We ran r²SCAN on IrLa$_2$Si$_3$ in Fmmm and found that its number of 5d electrons per lanthanum atom in filled states is 2.1, its DOS-weighted average of E − E$_F$ over occupied La 5d states is -2.51 eV, its number of 4f electrons per lanthanum atom in filled states is 0.2, its DOS-weighted average of E − E$_F$ over occupied La 4f states is -1.73 eV, its number of 5d electrons per iridium atom in filled states is 8.1 and its DOS-weighted average of E − E$_F$ over occupied Ir 5d states is -2.64 eV. We ran r²SCAN on Al$_3$Mn$_4$V in P4/mmm and found that its number of 3d electrons per vanadium atom in filled states is 3.9, its DOS-weighted average of E − E$_F$ over occupied V 3d states is -2.09 eV, its number of 3d electrons per manganese atom in filled states is 5.8, its DOS-weighted average of E − E$_F$ over occupied Mn 3d states is -2.90 eV, its number of 3p electrons per aluminum atom in filled states is 2.6 and its DOS-weighted average of E − E$_F$ over occupied Al 3p states is -3.85 eV. We ran r²SCAN on NiV2Te4 in C2/m and found that its number of 5p electrons per tellurium atom in filled states is 4.5 and its DOS-weighted average of E − E$_F$ over occupied Te 5p states is -3.21 eV. We ran r2SCAN+rVV10 on cubic Cs2LiAsBr6 in Fm-3m, cubic and found that its number of 5p electrons per cesium atom in filled states is 6.0, its centre of gravity of the occupied Cs 5p states with respect to the top of the valence band is -6.66 eV, its number of 4s electrons per arsenic atom in filled states is 2.0, its centre of gravity of the occupied As 4s states with respect to the top of the valence band is -9.41 eV, its number of 4p electrons per arsenic atom in filled states is 2.4 and its number of 4p electrons per bromine atom in filled states is 5.5. We ran r²SCAN on NiY$_2$C$_4$ in Ibam and found that its number of 4d electrons per yttrium atom in filled states is 1.9, its DOS-weighted average of E − E$_F$ over occupied Y 4d states is -3.91 eV, its number of 3d electrons per nickel atom in filled states is 8.7, its DOS-weighted average of E − E$_F$ over occupied Ni 3d states is -2.55 eV, its number of 2p electrons per carbon atom in filled states is 3.2 and its DOS-weighted average of E − E$_F$ over occupied C 2p states is -5.19 eV. When C6PF15 in R-3 is calculated with r2SCAN+rVV10, the number of 2p electrons per carbon atom in filled states is 1.6, the centre of gravity of the occupied C 2p states with respect to the top of the valence band is -7.46 eV, the number of 3p electrons per phosphorus atom in filled states is 2.9, the centre of gravity of the occupied P 3p states with respect to the top of the valence band is -2.15 eV, the number of 2p electrons per fluorine atom in filled states is 5.2 and the centre of gravity of the occupied F 2p states with respect to the top of the valence band is -5.19 eV. We ran r²SCAN on Sc2RhIrIn4 in Amm2 and found that its number of 5s electrons per indium atom in filled states is 1.1, its DOS-weighted average of E − E$_F$ over occupied In 5s states is -6.12 eV, its number of 5p electrons per indium atom in filled states is 2.2 and its DOS-weighted average of E − E$_F$ over occupied In 5p states is -3.26 eV. When CoFeO$_4$B warwickite in Pnma is calculated with r2SCAN+U, the number of 2p electrons per oxygen atom in filled states is 5.1 and the centre of gravity of the occupied O 2p states with respect to the top of the valence band is -4.01 eV. We ran r²SCAN on Ga$_6$Mg$_5$Sc in Immm and found that its number of 3d electrons per scandium atom in filled states is 2.1, its DOS-weighted average of E − E$_F$ over occupied Sc 3d states is -1.86 eV, its number of 4s electrons per gallium atom in filled states is 1.4, its DOS-weighted average of E − E$_F$ over occupied Ga 4s states is -6.15 eV, its number of 4p electrons per gallium atom in filled states is 2.7 and its DOS-weighted average of E − E$_F$ over occupied Ga 4p states is -2.99 eV. We ran r²SCAN on Sc2Ag2In in P4/mbm and found that its number of 3d electrons per scandium atom in filled states is 1.8, its DOS-weighted average of E − E$_F$ over occupied Sc 3d states is -1.76 eV, its number of 4d electrons per silver atom in filled states is 9.7, its DOS-weighted average of E − E$_F$ over occupied Ag 4d states is -5.58 eV, its number of 5s electrons per indium atom in filled states is 1.3 and its DOS-weighted average of E − E$_F$ over occupied In 5s states is -5.71 eV. We ran r2SCAN+rVV10 on Tl2DyInI6 in R3 and found that its number of 6s electrons per thallium atom in filled states is 2.0, its centre of gravity of the occupied Tl 6s states with respect to the top of the valence band is -4.49 eV, its number of 6p electrons per thallium atom in filled states is 0.9, its number of 5d electrons per dysprosium atom in filled states is 1.8, its number of 5s electrons per indium atom in filled states is 1.9 and its centre of gravity of the occupied In 5s states with respect to the top of the valence band is -2.72 eV. We ran r²SCAN on Ni$_4$V$_5$P$_4$ in I4/m and found that its number of 3d electrons per vanadium atom in filled states is 4.1, its DOS-weighted average of E − E$_F$ over occupied V 3d states is -2.26 eV, its number of 3d electrons per nickel atom in filled states is 8.8, its DOS-weighted average of E − E$_F$ over occupied Ni 3d states is -2.50 eV, its number of 3p electrons per phosphorus atom in filled states is 3.8 and its DOS-weighted average of E − E$_F$ over occupied P 3p states is -5.55 eV. When AlPt$_{12}$Ni$_3$ in P4/mmm is calculated with r²SCAN, the number of 3d electrons per nickel atom in filled states is 8.7, the DOS-weighted average of E − E$_F$ over occupied Ni 3d states is -1.97 eV, the number of 5d electrons per platinum atom in filled states is 8.9, the DOS-weighted average of E − E$_F$ over occupied Pt 5d states is -3.66 eV, the number of 3p electrons per aluminum atom in filled states is 2.1 and the DOS-weighted average of E − E$_F$ over occupied Al 3p states is -5.17 eV. We ran r²SCAN on Ga$_2$HgSeS$_3$ in P1 and found that its number of 5d electrons per mercury atom in filled states is 9.9, its centre of gravity of the occupied Hg 5d states with respect to the top of the valence band is -6.08 eV, its number of 4s electrons per gallium atom in filled states is 1.0, its centre of gravity of the occupied Ga 4s states with respect to the top of the valence band is -7.31 eV, its number of 4p electrons per gallium atom in filled states is 1.7 and its number of 4p electrons per selenium atom in filled states is 4.5. We ran r²SCAN on Pd$_3$HgO$_6$ in Cmmm and found that its number of 5d electrons per mercury atom in filled states is 9.9, its centre of gravity of the occupied Hg 5d states with respect to the top of the valence band is -5.77 eV, its number of 4d electrons per palladium atom in filled states is 8.1, its centre of gravity of the occupied Pd 4d states with respect to the top of the valence band is -3.99 eV, its number of 2p electrons per oxygen atom in filled states is 4.9 and its centre of gravity of the occupied O 2p states with respect to the top of the valence band is -4.36 eV. When Li2SrPbI6 in R3 is calculated with r2SCAN+rVV10, the number of 6s electrons per lead atom in filled states is 2.0, the centre of gravity of the occupied Pb 6s states with respect to the top of the valence band is -6.86 eV, the number of 6p electrons per lead atom in filled states is 1.5, the number of 5p electrons per iodine atom in filled states is 5.6 and the centre of gravity of the occupied I 5p states with respect to the top of the valence band is -1.44 eV.